Within r²SCAN, Hf2Co2Ag [P4/mbm] is found to have a D(EF) of 0.67 per eV per atom.
La2Ge2Te [R-3m] was studied in r²SCAN+rVV10, where its D(EF) equals 0.41 per eV per atom.